First-principles data

Formula & System & Method & Remark & Segregation energy from a substitutional site in bulk Cu (negative if bound) [eV] \\
\hline
fcc Cu symmetric tilt Σ5 (210)/[001] GB with Zn solute & substituting for Cu 2.6 Å from the boundary plane, one solute atom per 0.86 nm² & r²SCAN & this method missed its lab check & -0.03 \\